crystal, symmetry, case, theory, remark, work function [eV]
Ta2BSe2, "R-3m, No. 166", "atomically thin sheet, 1 layer thick", HSE06+D3(BJ), doubtful, 5.31
Mg4Pt5Al (101), "P4/mmm, No. 123", 8.6 Å slab, r²SCAN, -, 4.06
NbMoO4 (100), "I-4m2, No. 119", 7.9 Å slab, PBEsol, -, 3.85
NiCu, -, "thin (001)-oriented layer, film thickness ca. 8 Å, Miller–Bravais indices {10-11} in the hexagonal parent, Ag substitution at the outermost Cu positions", vdW-DF-cx, -, 4.06